Calculations on CuAlSeS [I2₁2₁2₁] with HSE yield a theoretical band gap Eg of 2.7 eV.